Calculated properties

formula	space group	functional	remark	formation energy [eV per atom]
NbSi	P6_3/mmc, no. 194	rSCAN	doubtful: it includes the strain energy of another functional's geometry	-0.3